With r²SCAN+rVV10, we obtain for a 4-atom Rh cluster on bare monoclinic ZrO2(-111) (lowest flat-lying form) a minimum Rh–Rh distance within the cluster of 2.34 angstrom, a minimum distance to surface O atoms of 2.11 angstrom, a net Bader charge of the cluster of 0.19 e, a μ_spin(cluster), Hirshfeld of 3.8 Bohr magnetons and an adhesion energy relative to the free cluster frozen in its supported geometry (positive = bound) of 5.56 eV.